amorphous In-Ga-Zn-O (In:Ga:Zn = 4:1:1), H atom (neighbours Zn at 1.74 Å (which has 4 O), In at 2.08 Å (5 O), In at 2.09 Å (5 O); nearest O at 2.58 and 2.72 Å) at an O vacancy holding one H (charge 0; as H on metal; the missing O was bonded to 3 In and 1 Zn; nearest metals Zn at 1.6 Å, In at 2.1 Å, In at 2.2 Å, In at 3.6 Å and In at 3.6 Å) by LAK on r²SCAN geometries (remark: a learned potential made the glass; this form is never the stable one in HSE06) → Ns↑ − Ns↓ in the atom's PAW sphere 0.002 electrons
amorphous InGaZnO4 of low density (4.75 g/cm³), O atom (bonded to 2 Ga and 1 Zn; 2.67 Å from the defect) at interstitial H (charge -1; as a hydroxyl; nearest metals Ga at 2.3 Å, Zn at 2.5 Å, Ga at 2.7 Å, Ga at 2.8 Å and Zn at 3.0 Å) by LAK on r²SCAN geometries (remark: such values missed their lab check; a learned potential made the glass; it may ionize in a larger cell; metals trap two of the electrons, and in HSE06 such forms are almost never as stable as charge +1; includes a lasting rearrangement of the glass) → ¹⁷O C_Q 4.67 MHz